First-principles data

Formula & Theory & Result \\
\hline
W in place of one Si atom in the top plane of the Si-terminated Mo3Si(110) surface & rev-vdW-DF2 & height of W above the clean surface's top atoms 0.14 Å; displacement of W from the lattice site 0.20 Å; distance from W to the nearest Mo 2.54 Å; Bader charge of W -0.19 e; largest displacement of a host atom 0.10 Å \\
W in place of one Rh atom 4.3 Å below the Al/Rh-terminated RhAl(110) surface & rev-vdW-DF2 & height of W above the clean surface's top atoms -4.29 Å; displacement of W from the lattice site 0.05 Å; distance from W to the nearest Al 2.61 Å; distance from W to the nearest Rh 2.99 Å; Bader charge of W -1.88 e; largest displacement of a host atom 0.06 Å \\